Calculated properties

* Hf2IrSi2 in P4/mbm: LDA density of states within about 0.2 eV of the Fermi energy 0.423 states/eV per atom
* Ta2AgO6 in P-1: PET-OMat-S (machine-learned potential) frequency of the lowest Γ-point optical mode (negative values denote imaginary frequencies) 85.72 cm-1